Computed values

Na$_3$Fr$_2$I$_5$ in C2/m was studied in r2SCAN, where its ΔH$_f$ equals -1.67 eV atom⁻¹. InNiRhMg in F$\bar{4}$3m was studied in PET-OMat-S (machine-learned potential), where its bulk modulus B$_0$ equals 122 GPa. Within r2SCAN, germanium substituting for carbon ($\mathrm{Ge_{C}}$) (site 6 of 7) in Ta$_2$Nb$_3$V$_2$C$_7$ in R3m (14.3% Ge substitution) is found to have a unit-cell parameter a of 3.117 Å, a unit-cell parameter c of 57.69 Å, an avg. dopant–NN distance (6 neighbors) of 2.827 Å and a volumetric strain based on volume per atom of 9.283 %. The (010) facet of CdPb$_2$SeTe$_2$ in Imm2 (12.4 Å thin film) was studied in HSE06 (remark: doubtful: it includes the strain energy of another functional's geometry), where its surface energy γ equals 0.10 J m⁻². Cu substituting for Pd (next to 3 Co and 9 Pd) in Co2PdNi in P3m1 (12.5% Cu) was studied in OFR2 (remark: doubtful: the average over energy may be far from the value at the Fermi level itself, and can even change the other way), where its DOS within ~0.4 eV of E$_F$ equals 1.025 states/eV per atom. The neutral tellurium vacancy ($\mathrm{V_{Te}}$) (site 2 of 9) in a sheet of InBi$_3$Sb$_2$Te$_9$ (supercell of 30 atoms) was studied in HISS, where its ionization energy equals 4.89 eV. Chromium substituting for copper ($\mathrm{Cr_{Cu}}$) in anti-ReO3 Cu$_3$N (8.33% Cr substitution) was studied in HLE17, where its net spin magnetisation per cell equals 4.996 μB. The neutral phosphorus vacancy ($\mathrm{V_{P}}$) (5-fold site) in ZnNi$_4$Ca$_2$P$_3$ in P$\bar{4}$m2 (supercell of 30 atoms) was studied in r2SCAN, where its DOS within ~0.4 eV of E$_F$ equals 0.469 states/eV per atom.